First-principles data

| crystal | system | theory | effective coordination number (ECN) of K | average bond length of K [Å] | effective coordination number (ECN) of Zr | average bond length of Zr [Å] | effective coordination number (ECN) of O | average bond length of O [Å] |
|---|---|---|---|---|---|---|---|---|
| K-doped monoclinic ZrO₂ (P21/c) with K on 6.25% of cation sites and charge-compensating vacancies on 4.69% of O sites | σ = 0, single SQS configuration, Zr₃₀K₂O₆₁ | r2SCAN+rVV10 | 5.0 | 2.543 | 6.4 | 2.132 | 3.3 | 2.135 |